{"formula": "transition state of O penetration into the stepped Ir(211) surface", "case": "Γ_O = 5.5 nm⁻² (4 atoms per cell), only the most weakly bound adatom displaced, between the most stable site 0–2.15 Å deep and the most stable site 2.15–4.3 Å deep", "xc": "rev-vdW-DF2", "maximum host-atom displacement induced by all O atoms in the cell [Å]": 0.49, "E_strain of the host lattice (whole cell, due to all O atoms) [eV]": 2.91}
{"formula": "the transition state for diffusion of O into the Sc-terminated ScSi(010) surface", "case": "axes c < a < b, the most weakly bound atom of an adsorbed layer of 10.3 O atoms/nm² (6 per cell), with the others left on the surface, between its most stable site up to 2.15 Å deep and that 2.15 to 4.3 Å deep", "xc": "rev-vdW-DF2", "remark": "the saddle leads to a state with a displaced host atom", "maximum host-atom displacement induced by all O atoms in the cell [Å]": 1.78, "E_strain of the host lattice (whole cell, due to all O atoms) [eV]": 5.85}